r2SCAN+SOC gives La2SnSe5 (100) [Pbam, no. 55] (d_slab = 4.0 Å) an electron affinity of 5.02 eV.

r2SCAN predicts that Pb at the Ag position (site 2 of 2) in Ag2SbAlTe4 [I-4, no. 82] (substituted fraction x = 1/10) (remark: doubtful) has a substitution energy of 0.75 eV.

r2SCAN predicts that MnSn (10-11) [P6/mmm, no. 191] (d_slab = 4.2 Å) has a largest spin moment on one atom of 4.057 μB.

PET-OMat-S (machine-learned potential) gives a neutral Y-site vacancy in YScAl2N4 [P2/m, no. 10] (32-atom supercell, elemental reference states) a defect formation energy of 7.34 eV.

r2SCAN predicts that Pt5Pd4 (001) [Immm, no. 71] (d_slab = 5.8 Å) has a density of states within about 0.2 eV of the Fermi level of 1.935 states/eV per atom.

r2SCAN predicts that TaMoRuCo4Rh [Amm2, no. 38] has a mean distance from Rh to its 12 nearest neighbours of 2.604 Å.

WC predicts that Fe2B2O5 (iron pyroborate) [P-1, no. 2] has a density of states within about 0.4 eV of the Fermi level of 0.206 states/eV per atom, a spin polarisation near the Fermi level of -99.72 % and a largest spin moment on one atom of 3.497 μB.

r2SCAN predicts that Zn substituting for Ga (3-fold site) in MoGa3 [P42/mnm] (1 in 24) has a lattice constant a of 6.475 Å, a lattice constant c of 7.388 Å, a mean distance from the doped site to its 3 nearest neighbours of 2.714 Å and a change in volume per atom of -0.069 %.

PET-OMAD-S (machine-learned potential) gives SnGe4C (100) [I-4m2, no. 119] (3.8 Å thick hydrogen-passivated film) a surface energy relative to the bulk and H2 molecules of -0.010 J/m².

LDA predicts that a thin film exposing the (100) face of TaSiP (around 8 Å in thickness, indices relative to the ordered structure's axes) has a density of states within about 0.2 eV of the Fermi level of 0.444 states/eV per atom.

PBEsol predicts that vanadium at the Ga position in delafossite copper gallium oxide (25% V substitution) has a reflectance at 589 nm of 22.15 %, a refractive index at 589 nm of 2.713, an extinction coefficient at 589 nm of 0.391, a refractive index at 193 nm of 1.781 and an extinction coefficient at 193 nm of 1.104.

r2SCAN+rVV10 gives Li at the Ni position in HfNi2Si2 [I4/mmm, no. 139] (substituted fraction x = 1/10) a substitution energy of 0.96 eV.

optB88-vdW predicts that Cs2Tl3Cl5 (010) [C2/m, no. 12] (d_slab = 4.6 Å) has an electron affinity of 1.50 eV.

vdW-DF3-opt2 predicts that BaTlSb (10-10) [P63mc, no. 186] (d_slab = 12.6 Å) (remark: doubtful: it includes the strain energy of another functional's geometry) has a surface energy of 0.76 J/m².

r2SCAN gives a neutral Li interstitial defect in Al6N2P3As [Cm, no. 8] (36-atom supercell, elemental reference states) a defect formation energy of 0.65 eV.

r2SCAN predicts that the (001) facet of MnSb2 (manganese diantimonide) [Pa-3, no. 205] (d_slab = 12.9 Å) has a calculated band gap of 0.00 eV.